Calculated properties

Within DFT (PBEsol), CdZnO2 [R3m] is found to have a frequency of the lowest Γ-point optical mode (negative values denote imaginary frequencies) of 60.89 1/cm.
Within PET-MAD-S 1.6 (machine-learned potential), ZnMgO$_{2}$ [Pmc2$_{1}$] is found to have a frequency of the lowest Γ-point optical mode (negative values denote imaginary frequencies) of 98.69 1/cm.
Ta$_{2}$YLaO$_{8}$ [C2] was studied in SevenNet-0 (machine-learned potential), where its frequency of the lowest Γ-point optical mode (negative values denote imaginary frequencies) equals 97.01 1/cm.
hcp Al (ε$_{biax}$ = -0.5% in the (0001) plane) was studied in PET-OMat-S (machine-learned potential), where its frequency of the lowest Γ-point optical mode (negative values denote imaginary frequencies) equals 119.2 1/cm.